Calculated properties

wurtzite AlN with Si on 6.25% of the cation sites and compensating vacancies on 2.08% of the cation sites ((0001) film at +1% biaxial strain, one quasi-random Al44Si3N48 cell, lowest unconstrained path found for polarization reversal in 48 formula units) was studied in GGA-PBEsol (remark: not checked against measurements), where its switching barrier Eb equals 65.1 meV per formula unit. polar orthorhombic (Pca21) Hf0.5Zr0.5O2 with La on 6.25% of the cation sites, Gd on 6.25% of the cation sites and compensating vacancies on 3.12% of the O sites (stress-free, one quasi-random Hf14Zr14La2Gd2O62 cell) was studied in GGA-PBEsol (remark: not checked against measurements), where its lattice constant a equals 5.268 Å, its unit-cell parameter b equals 5.093 Å and its lattice parameter c equals 5.145 Å. N on O's site next to interstitial Cu in monoclinic HfO2 [P21/c] (charge +1, spin 1/2, on the O site with 3 Hf at a mean 2.08 Å, about C1 symmetry, nucleus: Hf with 6 O at 2.03 to 2.31 Å and 1 N at 2.09 Å, 3.19 Å from the atom with the most spin) was studied in r2SCAN on HSE06 geometries (remark: hardly checked against measurements for such a metal; the isotropic part lacks core polarization), where its isotropic hyperfine coupling constant of ¹⁷⁷Hf equals -7.04 MHz and its axial part (A∥ − A_iso)/2 of the ¹⁷⁷Hf hyperfine tensor equals 0.30 MHz. a single interstitial La atom in a-Si4O5N2 (net charge +1, mean of the cells) was studied in r2SCAN+rVV10 on r2SCAN geometries (remark: not checked against measurements; a learned potential made the glass; a lower path may be missing), where its Em (10 Å, from lowest-energy site) equals 4.12 eV. An ordered monolayer of the carboxylic acid C5H10O2 (R-COOH → RCOO* + ½ H2, R = butyl) on bare Rh(111) substrate (2-molecule cell, 4.6 molecules/nm²) was studied in optB88-vdW on rev-vdW-DF2 geometries (remark: not checked against measurements), where its reaction energy per molecule relative to the uncoated surface and gas-phase molecules (negative = favorable) equals -1.38 eV. Within rev-vdW-DF2, the reaction MoO2* → MoO* + O* on Si-terminated Mo3Si(110) precovered with 11.8 O per nm² (1.35 nm² cell) (remark: this method missed its lab check on clean surfaces' barriers; the surface itself rearranges; the layer rearranges into a higher form than its reference, and a lower one may exist; the layer has a lower arrangement that the search missed) is found to have an activation energy from the adsorbed reactant of 1.37 eV. Within DD-RSH-CAM, vanadium incorporated on the C sublattice in 4H-SiC (Wyckoff 2a site, 4-fold coordinated by Si, mean neighbour distance 1.89 Å) is found to have a nearest-neighbor V-C distance (charge state 0) of 2.18 Å and a V dopant offset from the lattice site at q = 0 of 1.25 Å. A Ga atom (bonded to 4 O; to 5 O without the defect; 2.10 Å from the defect) at an O vacancy (charge +2; the missing O was bonded to 3 Ga; nearest metals Ga at 1.6 Å, Ga at 2.0 Å, Ga at 2.1 Å, Ga at 3.6 Å and Ga at 3.6 Å) in amorphous-phase Ga2O3 was studied in r²SCAN (remark: such values missed their lab check; a learned potential made the glass; includes a lasting rearrangement of the glass), where its quadrupole interaction constant C_Q of the ⁷¹Ga nucleus equals 13.2 MHz and its quadrupolar asymmetry equals 0.66. Si-Si scission by OH⁻(aq) (Si model cluster: Si(SiH3)(OH)2-SiH3) (associative attack at 1 molar etchant, with 6 more water molecules included explicitly) was studied in r2SCAN-D4/SMD//B3LYP-D4 (remark: this method missed its lab check), where its G(product complex) − G(separated reactants) at 25 °C equals -133.6 kJ/mol. An O atom (bonded to 1 Si at 1.61 Å, 1 Zr at 2.16 Å and 1 Hf at 2.60 Å; 3.0 Å from the defect's centre; 0.3 Å into the amorphous SiO2 from the interface) at an O vacancy with added Cl (charge -1; 0.6 Å into the orthorhombic Hf0.5Zr0.5O2 from the interface) in a stack of orthorhombic Hf0.5Zr0.5O2(100) on amorphous SiO2 was studied in r2SCAN ΔSCF on HSE06 geometries (remark: atoms' shifts narrowly missed their lab check; one small model of the interface; the alloy is an ordered stand-in), where its change in the same atom's O 1s binding energy on introducing the defect equals -0.54 eV. Mn incorporated on the Al sublattice in Ru2Al3 [I4/mmm] (most favorable crystallographically distinct site) was studied in r²SCAN (remark: not checked against measurements), where its defect formation energy of dissolved Mn, chemical potentials fixed by bulk Mn and bulk Al equals 1.03 eV. Within harmonic transition-state theory on optB88-vdW//rev-vdW-DF2, the reaction AlCpI* → Al(Cp)* + I* on Al-terminated D023-ZrAl3(110) (remark: the same calculation in rev-vdW-DF2 missed its lab check on barriers) is found to have a 200 °C forward rate constant, log10(k/s⁻¹) of 12.3, a 300 °C forward rate constant, log10(k/s⁻¹) of 12.3, a 400 °C forward rate constant, log10(k/s⁻¹) of 12.4 and a log10 of the backward rate constant in site⁻¹ s⁻¹ at 300 °C and unit coverages of 11.2. gaseous TiF4(py) (name: tetrafluoro(pyridine)titanium) was studied in binary-encounter-Bethe (BEB) theory on G0W0 levels//ωB97X-D3(BJ) (remark: not checked against measurements), where its total electron ionization cross section at 100 eV equals 20.1 Å², its total electron ionization cross section at 200 eV equals 17.3 Å², its total electron ionization cross section at 500 eV equals 10.9 Å² and its total electron ionization cross section at 1000 eV equals 6.79 Å². Within DD-PBE0, Cl_i defect in amorphous In-Zn oxide, cation ratio In:Zn = 1:3 (at a site where it rests at charge -1 as a chloride ion, with Cl bonded to Zn at 2.43 Å, Zn at 2.71 Å, Zn at 2.72 Å, In at 2.79 Å, Fermi level at the conduction band minimum, against ½Cl2) (remark: a learned potential made the glass; not checked against measurements; one site in one model; includes a lasting rearrangement of the glass) is found to have a ΔEf (charge -1) of -0.51 eV. A Ga atom (neighbours O at 1.83, 1.85, 1.89 and 1.94 Å; nearest metal Ga at 3.13 Å; 4.45 Å from the defect) at an O vacancy (charge +1; the missing O was bonded to 2 Ga and 1 Zn; nearest metals Ga at 1.7 Å, Ga at 2.5 Å, Zn at 2.6 Å, Ga at 2.9 Å and Ga at 3.5 Å) in a-InGaZnO (In:Ga:Zn = 1:4:1) was studied in r²SCAN (remark: a learned potential made the glass; it may ionize in a larger cell; this form is never the stable one in HSE06), where its s-like net spin within the atom's PAW radius equals 0.009 electrons, its p-orbital spin population in the atom's PAW sphere equals 0.006 electrons and its d-projected spin population within the atomic PAW sphere equals 0.001 electrons. a single interstitial La atom in a-Ti47N33O20 (initially placed in the largest voids and relaxed, averaged over sites) was studied in r²SCAN (remark: a learned potential made the glass), where its electrons lost by La at its resting site (Bader analysis) equals 1.90 e, its VB(La), relaxed site equals 18.2 Å³, its atomic magnetic moment of La at a local energy minimum equals 0 Bohr magnetons and its d_min(La–X) at rest, X = any neighbouring atom equals 2.38 Å. gaseous SiH2(NCO) (name: dihydrido(isocyanato)silicon) was studied in binary-encounter-Bethe (BEB) theory on G0W0 levels//ωB97X-D3(BJ) (remark: not checked against measurements), where its total electron ionization cross section at 70 eV equals 8.56 Å², its total electron ionization cross section at 100 eV equals 8.39 Å², its total electron ionization cross section at 200 eV equals 6.75 Å², its total electron ionization cross section at 500 eV equals 4.01 Å² and its total electron ionization cross section at 1000 eV equals 2.44 Å². Within RPBE, a regular aluminum–oxygen bond near the interface of Al2SiO5 on GaN(0001) (1.4 Å into the amorphous Al2SiO5 from interface 1, the Ga face, (0001), of GaN against Al2SiO5, total charge 0, reaction: among the atoms of Al-O + HF, a step that breaks O-H, O-Al, O-Al, Al-F, Al-O and Al-F and forms O-H, Al-O, Al-F and Al-O) (remark: one path at one site in one model; an end point may not be fully relaxed; the path dips below its end; not checked against measurements) is found to have a final-state energy relative to the isolated neutral site and gas-phase HF of 1.48 eV. Within r²SCAN, NaCl [Fm-3m] (under (110)[1-10] shear, all other stress components relaxed) is found to have a volume strain εV under 1.4% applied shear strain of 0.1 %, a volume strain εV under 3.5% applied shear strain of 0.3 %, a volume strain εV under 7% applied shear strain of 1.0 %, a volume strain εV under 10.5% applied shear strain of 2.1 % and a volume strain εV under 14% applied shear strain of 3.6 %. Within ωB97M-V//ωB97X-D3(BJ), the Cr(CO)3(PF3) + CO dissociation channel of the isolated Cr(CO)4(PF3) molecule (remark: not checked against measurements) is found to have a dissociation energy at 0 K of 1.60 eV. The N–N complex (N_O–N_O) in ordered Hf0.5Zr0.5O2 [Pc] (polar orthorhombic phase, Hf and Zr in alternate (001) planes, charge +1, spin 1/2, on the O site with 1 Hf and 2 Zr at a mean 2.11 Å and the O site with 1 Hf and 2 Zr at a mean 2.11 Å, about C1 symmetry, nucleus: N with 1 N at 1.36 Å, 1 Zr at 2.06 Å and 1 Hf at 2.16 Å, part of the defect and with the most spin) was studied in r2SCAN on HSE06 geometries, where its ¹⁴N quadrupole coupling constant e²qQ/h equals -4.38 MHz and its integrated spin magnetization in the atom's Voronoi volume equals 0.542 electrons. A Sn atom (in Cl2Sn; bonded to 2 Cl, and to 2 Si and 2 Ti of the surface) of reacted SnCl4 (split into Cl2Sn (on Si and Ti) and 2 × Cl (on Ti)) on bare (001) surface of C54-TiSi2 (coverage 0.64 × 10¹⁴ cm⁻²) was studied in RPBE ΔSCF on r2SCAN+rVV10 geometries (remark: its lab check passed, but had no case like this; the thin slab distorts; the surface is metastable, as it has a lower form; its calibration, in a metal, may not carry over; other products may be lower), where its binding energy of the Sn 3d5/2 photoemission line (zero at the Fermi level, calibrated using one measured line) equals 485.24 eV. Within harmonic transition-state theory on RPBE//rev-vdW-DF2, the reaction Hf(cyclo[CCHCHCHCH])(N(CH3)2)3* → Hf(N(CH3)2)3* + cyclo[CCHCHCHCH]* on Si-terminated HfSi(210) (axes b < c < a) is found to have a log10 of the backward rate constant in site⁻¹ s⁻¹ at 300 °C and unit coverages of -2.6. Within DD-PBE0 + transition-state theory with r2SCAN prefactors, H interstitial in amorphous In-Ga-Zn-O (In:Ga:Zn = 3:1:1) (site-averaged value) (remark: a learned potential made the glass; not checked against measurements; in r2SCAN it would probably ionise first at some sites; leaves out hops that are too fast for the theory, which lowers the mean) is found to have a log10 hopping rate [s⁻¹], easiest (lowest-Ea) H hop among metals, charge -1, 250 °C of 5.6 and a log10 hopping rate [s⁻¹], easiest (lowest-Ea) H hop among metals, charge -1, 400 °C of 7.3.